monoclinic C5H6N3NaO7 (space group P21/m)
functional: r2SCAN+rVV10
⟨q_Bader⟩(Na): 0.90 e
⟨q_Bader⟩(C): 0.55 e
⟨q_Bader⟩(O): -0.83 e
⟨q_Bader⟩(N): -0.23 e
⟨q_Bader⟩(H): 0.47 e

monoclinic RbNaCd3S4 (space group Cm)
functional: r2SCAN+rVV10
calculated lowest direct bandgap: 1.74 eV

NaSbCl2F4 (space group P42/m)
functional: DFT (r2SCAN)
electric field gradient (EFG) Vzz at fluorine nuclei: 15.3 ×10²¹ V/m²
F-site field-gradient asymmetry parameter: 0.03

monoclinic Sc3Co2 (space group C2/m)
functional: DFT (r2SCAN)
remark: metallic, and in good metals electrons carry most of the heat
ratio of bulk modulus to shear modulus: 2.46
longitudinal sound velocity: 4.88 km s⁻¹
vt: 2.50 km s⁻¹
Debye-averaged speed of sound: 2.80 km s⁻¹
Debye characteristic temperature: 318 K
minimal lattice thermal conductivity (k_min): 0.80 W/(m·K)